{"formula": "AlGa4ScN6", "sg": "P3m1", "xc": "r²SCAN", "harmonic average of the effective mass of holes over crystal directions [m0]": 0.688}
{"formula": "NaAuHPS4", "sg": "P1", "xc": "GGA-PBEsol", "harmonic average of the effective mass of holes over crystal directions [m0]": 1.390, "GH [GPa]": 4.29, "Hill-averaged Young's modulus [GPa]": 11.20, "highest Gamma-point phonon wavenumber of the calculated cell [1/cm]": 2387, "ν_VRH": 0.306, "isotropic aggregate VP [km s⁻¹]": 2.101}
{"formula": "InTlSe2O6F2", "sg": "Pm", "xc": "r2SCAN+D3(BJ)-ATM", "harmonic average of the effective mass of holes over crystal directions [m0]": 1.386, "highest Gamma-point phonon wavenumber of the calculated cell [1/cm]": 850.7}
{"formula": "Rb2MgI3Cl", "sg": "Immm", "xc": "GGA-PBEsol", "remark": "doubtful", "harmonic average of the effective mass of holes over crystal directions [m0]": 1.716}